## bare TiN(100) slab, reaction MoF6 → MoF6* (between the inhibitors) at a full inhibitor layer of ethanol (bound by EtOH → C2H5O* + ½ H2; 6.7 per nm²), 1.78 nm² cell, gas at 10 Pa
transition-state theory on r2SCAN+rVV10 results
remark: not checked against measurements; each molecule is taken to wait as the bound ion; from a constrained structure, not a true saddle; the top may be a constrained point on the way into the layer; with estimated vibrations
log10 of the reverse rate constant in s⁻¹ (400 °C): -0.1

## pristine W(110), reaction MoOCl4 → MoOCl3* + Cl* at a full inhibitor layer of butylphosphonic acid (bound by BuPO3H2 → PC4H10O3* + ½ H2; 5.4 per nm²), 1.48 nm² cell, gas at 10 Pa
transition-state theory on rev-vdW-DF2//r2SCAN+rVV10 results
remark: not checked against measurements; each molecule is taken to wait as the bound ion; from a constrained structure, not a true saddle; includes a rearrangement of the surface; the inhibitors move aside, over an unknown barrier; the top may be a constrained point on the way into the layer; with estimated vibrations
log10 of the reverse rate constant in s⁻¹ (400 °C): 9.0

## amorphous Si$_{3}$N$_{4}$ (4.3 NH$_{2}$ and 4.3 NH per nm²) with MoCl$_{5}$ chemisorbed at a surface N-H site as N-MoCl$_{4}$* after loss of HCl, reaction MoCl4* + H2 → MoHCl3* + HCl, 1.16 nm² cell, gas at 10 Pa
transition-state theory on r2SCAN+rVV10 results
remark: not checked against measurements; its edge-sharing tetrahedra may be unusually reactive; one patch of a glass that a learned potential made; the adsorbed by-product has given its proton to another atom; the precursor's own reaction is doubtful; the slab has a lower form
log10 of the reverse rate constant in s⁻¹ (250 °C): 9.5
Arrhenius activation energy of desorption of the gaseous product (250 °C): 0.27 eV
log10 of the prefactor of desorption of the gaseous product in s⁻¹ (250 °C): 15.5
log10 of the rate constant of desorption of the gaseous product in s⁻¹ (250 °C): 12.9

## (0001)-oriented Ru with a (2×2) superstructure of hcp-bound O (one O per four surface Ru atoms), reaction Ru(EtCp)2 → C14H17Ru* + H* (by C-H scission, on the surface's metal atoms; Ru(EtCp)2 = bis(ethylcyclopentadienyl)ruthenium), 1.01 nm² cell, gas at 10 Pa
transition-state theory on r2SCAN+rVV10 results
remark: this method missed its lab check on sticking probabilities
log10 of the reverse rate constant in s⁻¹ (250 °C): 10.1
log10 of the reaction probability per collision (250 °C): 0.0

## bare Cu(111), reaction HfCp(NMe2)3 → C11H22HfN3* + H* (by C-H scission; HfCp(NMe2)3 = (cyclopentadienyl)tris(dimethylamido)hafnium) at a full inhibitor layer of acetylacetone (enol) (bound by Hacac → C5H7O2* + ½ H2; 2.7 per nm²), 1.48 nm² cell, gas at 10 Pa
transition-state theory on rev-vdW-DF2//r2SCAN+rVV10 results
remark: not checked against measurements; a product has no bond to the surface, and might desorb; the inhibitors move aside, over an unknown barrier; with estimated vibrations
log10 of the reverse rate constant in s⁻¹ (250 °C): 9.3

## amorphous HfO2 with 6.7 OH per nm², reaction O-H* + Ru(tmm)(CO)3 → O-Ru(CO)3(tmm·H)* (Ru(tmm)(CO)3 = tricarbonyl(trimethylenemethane)ruthenium) at a full inhibitor layer of trimethoxy(propyl)silane (bound by Si(nPr)(OMe)3 + H* → SiC5H13O2* + CH4O; 2.5 per nm²), less one molecule per cell,, 1.19 nm² cell, gas at 10 Pa
transition-state theory on optB88-vdW//r2SCAN+rVV10 results
remark: not checked against measurements; one patch of a glass that a learned potential made; other bonds change too; with estimated vibrations
log10 of the reverse rate constant in s⁻¹ (250 °C): -1.2

## amorphous Al$_{2}$O$_{3}$ with 7.2 OH per 100 Å² of surface, reaction [C5H7O2]* + HfCl4 → Cl* + [C5H7O2]HfCl3* at a full inhibitor layer of acetylacetone (enol) (bound by Hacac + OH* → C5H7O2* + H2O; 3.6 per nm²), 1.11 nm² cell, gas at 10 Pa
transition-state theory on rev-vdW-DF2//r2SCAN+rVV10 results
remark: not checked against measurements; a product has no bond to the surface, and might desorb; an unconfirmed saddle; one patch of a glass that a learned potential made; the slab has a lower form; with estimated vibrations
log10 of the reverse rate constant in s⁻¹ (250 °C): -4.0

## pristine Mo(110), reaction Mo(NMe2)4 → C8H23MoN4* + H* (by C-H scission; Mo(NMe2)4 = tetrakis(dimethylamido)molybdenum) at a full inhibitor layer of acetic acid (bound by AcOH → C2H3O* + O* + ½ H2; 3.9 per nm²), 1.54 nm² cell, gas at 10 Pa
transition-state theory on optB88-vdW//r2SCAN+rVV10 results
remark: not checked against measurements; a product has no bond to the surface, and might desorb; an unconfirmed saddle; with estimated vibrations
log10 of the reverse rate constant in s⁻¹ (250 °C): 6.0